Computed values

We ran r²SCAN on La4As3O4 (space group Amm2) and found that its colour CIELAB (L*) is 56, its colour CIELAB (a*) is 6, its colour CIELAB (b*) is -4 and its colour CIELAB (C*) is 7.

When orthorhombic Sn2InBiTe5 (space group Cmc21, #36) is calculated with r2SCAN+rVV10 shifted to the HSE06 gap, the refractive index at long wavelengths is 4.17, the electronic permittivity is 17.4, the refractive index at 589 nm is 5.40, the birefringence at long wavelengths is 0.478, the birefringence at 589 nm is 0.472 and the onset of direct absorption at 1 per μm is 1.46 eV.

We ran r²SCAN on monoclinic FeZrHf (space group C2/m, #12) and found that its largest spin moment within a sphere is 1.54 μB.

We ran r2SCAN+U on orthorhombic RhPt2CuO6 (space group Cmmm, #65) and found that its calculated band gap with spin-orbit coupling is 0.00 eV.

When cubic GaZnHfSc (space group F-43m, #216) is calculated with r²SCAN, the interband ε2 (0.5 eV) is 31, the interband ε2 (0.75 eV) is 29, the interband ε2 (1 eV) is 35, the interband ε2 (1.25 eV) is 35, the interband ε2 (1.5 eV) is 33 and the interband ε2 (2 eV) is 23.

When Ba3Zn2Ga9 (space group Immm) is calculated with r²SCAN, the unscreened plasma energy of free electrons is 3.76 eV, the least unscreened plasma energy over polarisations is 3.07 eV, the lowest plasmon is 11.84 eV, the plasmonic quality −ε1/ε2 at 633 nm is 0.28, the sunlight absorbed by an opaque piece is 35 % and the daylight through a 10 nm film is 19 %.

We ran r2SCAN+U on trigonal VMgAgCl6 (space group P-31c, #163) and found that its field gradient Vzz (V) is 7.53 ×10²¹ V/m², its field gradient's asymmetry (V) is 0.02, its quadrupole coupling size (V) is 9.47 MHz, its highest NQR line (V) is 2.03 MHz, its field gradient Vzz (Cl) is -9.20 ×10²¹ V/m² and its field gradient's asymmetry (Cl) is 0.81.

When tetragonal SnSrCs2O4 (space group I-4, #82) is calculated with r²SCAN, the volume is 24 Å³ per atom.